Computed values

At the PBE0+SOC level, rhombohedral Cd2InBiO6 (R3) shows a lowest ω_opt(Γ) (< 0 if imaginary) of 94.96 cm^-1.